{"compound": "an extra Sr atom in organosilicate glass (SiCOH) with one methyl group to three Si", "system": "Fermi level at mid-gap", "method": "DD-PBE0 on r2SCAN geometries", "remark": "not checked against measurements; the glass is a bond-switching model", "stable charge state q [e]": 2}
{"compound": "Co atom inserted into amorphous Sc2O3", "system": "ε_F = E_g/2, referenced to the VBM", "method": "r2SCAN+rVV10 on r2SCAN geometries", "remark": "not checked against measurements; a learned potential made the glass", "stable charge state q [e]": 2}
{"compound": "Ru atom inserted into amorphous GeSe", "system": "ε_F = E_g/2, referenced to the VBM", "method": "DFT (r2SCAN)", "remark": "not checked against measurements; a learned potential made the glass", "stable charge state q [e]": 0.00}
{"compound": "hexagonal SiC", "space_group": "P6_3mc, no. 186", "system": "Mo replacing Si at the C-core Frank partial of vacancy type, 4H polytype, b = 1/4[0001], line direction ⟨11-20⟩, fault plane (0001), lowest-energy core found, one defect every 12.3 Å along the line", "method": "HSE06 on r2SCAN geometries", "remark": "not checked against measurements", "stable q (core site, E_F − E_V = E_g/2) [e]": 0.00, "most stable charge state in the bulk with the Fermi level at mid-gap [e]": 0.00, "charge transition level ε(+1/0) at the dislocation core, relative to the bulk VBM [eV]": 1.01, "ε(+2/+1) − E_VBM in the bulk [eV]": 0.54, "ε(+1/0) − E_VBM in the bulk [eV]": 1.19, "ε(0/-1) − E_VBM in the bulk [eV]": 3.08}
{"compound": "cubic GaAs", "space_group": "F-43m, no. 216", "system": "antimony on the arsenic sublattice at the As core of an undissociated 60° perfect dislocation, Burgers vector 1/2⟨110⟩, line along ⟨110⟩, glide plane (111), core structure: glide set, with a 5/7 ring and a single period, one defect per 16.0 Å of line", "method": "HSE06 on r2SCAN geometries", "remark": "not checked against measurements", "stable q (core site, E_F − E_V = E_g/2) [e]": 0.00, "most stable charge state in the bulk with the Fermi level at mid-gap [e]": 0.00, "charge transition level ε(+2/0) at the dislocation core, relative to the bulk VBM [eV]": 0.42}
{"compound": "cubic InP", "space_group": "F-43m, no. 216", "system": "Ge_In at the In core of the Lomer edge dislocation, Burgers vector 1/2⟨110⟩, line along ⟨110⟩, glide plane (001), core structure: 5/7 ring, one defect per 16.7 Å of line", "method": "HSE06 on r2SCAN geometries", "remark": "not checked against measurements; the crystal between the cell's cores is strongly sheared", "stable q (core site, E_F − E_V = E_g/2) [e]": 1, "most stable charge state in the bulk with the Fermi level at mid-gap [e]": 1}
{"compound": "cubic Ge", "space_group": "Fd-3m, no. 227", "system": "F_i at the Lomer dislocation, Burgers vector 1/2⟨110⟩, line along ⟨110⟩, glide plane (001), core structure: 5/7 ring, one defect per 16.1 Å of line", "method": "HSE06 on r2SCAN geometries", "remark": "not checked against measurements; an electronic state is unsure; the crystal between the cell's cores is strongly sheared", "equilibrium charge state q at the dislocation core for E_F = E_VBM + 12% of E_g [e]": 1, "equilibrium charge state q in the bulk for E_F = E_VBM + 12% of E_g [e]": 1, "ε(+1/-1) − E_VBM in the bulk [eV]": 0.14}
{"compound": "Ge atom inserted into amorphous SiOCN containing 11% H", "system": "ε_F = E_g/2, referenced to the VBM", "method": "DFT (r2SCAN)", "remark": "not checked against measurements; the glass is a bond-switching model; no lower charge was tried", "stable charge state q [e]": 0.00}
{"compound": "excess Ti atom dissolved in fluorosilicate glass (SiOF) at 7% F", "system": "ε_F = E_g/2, referenced to the VBM", "method": "PBEsol on r2SCAN geometries", "remark": "not checked against measurements; the glass is a bond-switching model", "stable charge state q [e]": 1}
{"compound": "Fe atom inserted into amorphous Al2O3", "system": "ε_F = E_g/2, referenced to the VBM", "method": "HSE06 on r2SCAN geometries", "remark": "not checked against measurements; a learned potential made the glass", "stable charge state q [e]": 2}
{"compound": "Fe atom inserted into amorphous Si3N4", "system": "ε_F = E_g/2, referenced to the VBM", "method": "PBEsol on r2SCAN geometries", "remark": "not checked against measurements; a learned potential made the glass; the guest binds to a flaw of the glass in some cells; charge or spin leaves the guest in some cells; this method may prefer other sites", "stable charge state q [e]": 0.00}
{"compound": "Si", "space_group": "Fd-3m", "system": "interstitial Ag at the perfect 60° dislocation, Burgers vector 1/2⟨110⟩, line along ⟨110⟩, glide plane (111), core structure: glide set, with a 5/7 ring and its core atoms paired along the line, one defect per 15.4 Å of line", "method": "HSE06 on r2SCAN geometries", "remark": "not checked against measurements", "stable q (core site, E_F − E_V = E_g/2) [e]": 1, "most stable charge state in the bulk with the Fermi level at mid-gap [e]": 1}
{"compound": "hexagonal AlN", "space_group": "P6_3mc, no. 186", "system": "Ti_Al at the perfect basal screw dislocation, Burgers vector 1/3⟨11-20⟩, line along ⟨11-20⟩, core structure: shuffle set, in the middle of a six-membered ring, one defect per 12.4 Å of line", "method": "HSE06 on r2SCAN geometries", "remark": "not checked against measurements", "stable q (core site, E_F − E_V = E_g/2) [e]": 1, "most stable charge state in the bulk with the Fermi level at mid-gap [e]": 1, "charge transition level ε(+1/0) at the dislocation core, relative to the bulk VBM [eV]": 2.89, "charge transition level ε(0/-1) at the dislocation core, relative to the bulk VBM [eV]": 4.37, "ε(+1/0) − E_VBM in the bulk [eV]": 3.55, "ε(0/-1) − E_VBM in the bulk [eV]": 4.93}
{"compound": "an extra Y atom in amorphous SiO2 with one OH group to six Si", "system": "Fermi level at mid-gap", "method": "DFT (r2SCAN)", "remark": "not checked against measurements; the glass is a bond-switching model", "stable charge state q [e]": 1}
{"compound": "interstitial tungsten impurity in amorphous hydrogenated carbon (a-C:H, 36% H)", "system": "ε_F = E_g/2, referenced to the VBM", "method": "DFT (r2SCAN)", "remark": "not checked against measurements; the glass is a bond-switching model; no lower charge was tried; an electronic state is unsure", "stable charge state q [e]": 0.00}
{"compound": "Zn atom inserted into amorphous Si2N2O", "system": "ε_F = E_g/2, referenced to the VBM", "method": "r2SCAN+rVV10 on r2SCAN geometries", "remark": "not checked against measurements; a learned potential made the glass; no lower charge was tried; the guest binds to a flaw of the glass in some cells", "stable charge state q [e]": 0.00}
{"compound": "extra W atom in methyl-doped organosilicate glass (SiCOH) at one CH3 to three Si", "system": "ε_F = E_g/2, referenced to the VBM", "method": "HSE06 on r2SCAN geometries", "remark": "not checked against measurements; the glass is a bond-switching model; a higher charge may be more stable; no lower charge was tried", "stable charge state q [e]": 0.00}
{"compound": "La atom inserted into amorphous Al3O3N", "system": "ε_F = E_g/2, referenced to the VBM", "method": "r2SCAN+rVV10 on r2SCAN geometries", "remark": "not checked against measurements; a learned potential made the glass", "stable charge state q [e]": 3}
{"compound": "Ni atom inserted into amorphous Al3O3N", "system": "ε_F = E_g/2, referenced to the VBM", "method": "DFT (r2SCAN)", "remark": "not checked against measurements; a learned potential made the glass", "stable charge state q [e]": 1}
{"compound": "cubic AlAs", "space_group": "F-43m, no. 216", "system": "aluminum vacancy in the core of the 90° Al-core Shockley partial, Burgers vector 1/6⟨112⟩, line along ⟨110⟩, glide plane (111), core structure: glide set, with the double-period reconstruction, one defect per 16.1 Å of line", "method": "HSE06 on r2SCAN geometries", "remark": "not checked against measurements", "stable q (core site, E_F − E_V = E_g/2) [e]": 1, "most stable charge state in the bulk with the Fermi level at mid-gap [e]": -2, "ε(+3/+1) − E_VBM in the bulk [eV]": 0.50, "ε(+1/-1) − E_VBM in the bulk [eV]": 0.79, "ε(-1/-2) − E_VBM in the bulk [eV]": 1.03, "ε(-2/-3) − E_VBM in the bulk [eV]": 1.37}
{"compound": "Ca atom inserted into amorphous La2O3", "system": "ε_F = E_g/2, referenced to the VBM", "method": "DD-PBE0 on r2SCAN geometries", "remark": "not checked against measurements; a learned potential made the glass", "stable charge state q [e]": 2}
{"compound": "interstitial yttrium impurity in amorphous hydrogenated silicon-rich nitride (SiN:H, 13% H)", "system": "ε_F = E_g/2, referenced to the VBM", "method": "DD-PBE0 on r2SCAN geometries", "remark": "not checked against measurements; the glass is a bond-switching model", "stable charge state q [e]": 1}
{"compound": "interstitial tin impurity in amorphous hydrogenated silicon-rich nitride (SiN:H, 13% H)", "system": "ε_F = E_g/2, referenced to the VBM", "method": "DD-PBE0 on r2SCAN geometries", "remark": "not checked against measurements; the glass is a bond-switching model; no lower charge was tried", "stable charge state q [e]": 0.00}
{"compound": "La atom inserted into amorphous Nb2O5", "system": "ε_F = E_g/2, referenced to the VBM", "method": "DFT (r2SCAN)", "remark": "not checked against measurements; a learned potential made the glass", "stable charge state q [e]": 3}
{"compound": "Ti atom inserted into amorphous Si3N4", "system": "ε_F = E_g/2, referenced to the VBM", "method": "DD-PBE0 on r2SCAN geometries", "remark": "not checked against measurements; a learned potential made the glass; no lower charge was tried; the guest binds to a flaw of the glass in some cells", "stable charge state q [e]": 1}
{"compound": "Ru atom inserted into amorphous SrTiO3", "system": "ε_F = E_g/2, referenced to the VBM", "method": "PBEsol on r2SCAN geometries", "remark": "not checked against measurements; a learned potential made the glass", "stable charge state q [e]": 1}
{"compound": "ZnO", "space_group": "P63mc", "system": "O vacancy at the threading screw (c-type) dislocation, Burgers vector [0001], line along [0001], lowest core structure found, one defect per 10.4 Å of line", "method": "HSE06 on r2SCAN geometries", "remark": "not checked against measurements", "stable q (core site, E_F − E_V = E_g/2) [e]": 2, "most stable charge state in the bulk with the Fermi level at mid-gap [e]": 2, "charge transition level ε(+2/0) at the dislocation core, relative to the bulk VBM [eV]": 2.10, "ε(+2/0) − E_VBM in the bulk [eV]": 1.62}
{"compound": "Li atom inserted into amorphous HfO2", "system": "ε_F = E_g/2, referenced to the VBM", "method": "HSE06 on r2SCAN geometries", "remark": "not checked against measurements; a learned potential made the glass", "stable charge state q [e]": 1}
{"compound": "Sr atom inserted into amorphous La2O3", "system": "ε_F = E_g/2, referenced to the VBM", "method": "PBEsol on r2SCAN geometries", "remark": "not checked against measurements; a learned potential made the glass; this method may prefer other sites", "stable charge state q [e]": 2}
{"compound": "Al atom inserted into amorphous Hf2Si2O5N2", "system": "ε_F = E_g/2, referenced to the VBM", "method": "r2SCAN+rVV10 on r2SCAN geometries", "remark": "not checked against measurements; a learned potential made the glass", "stable charge state q [e]": 3}
{"compound": "an extra Ti atom in amorphous SiO2", "system": "Fermi level at mid-gap", "method": "DD-PBE0 on r2SCAN geometries", "remark": "not checked against measurements; a learned potential made the glass", "stable charge state q [e]": 2}
{"compound": "Ir atom inserted into amorphous ZrO2", "system": "ε_F = E_g/2, referenced to the VBM", "method": "DFT (r2SCAN)", "remark": "not checked against measurements; a learned potential made the glass", "stable charge state q [e]": 1}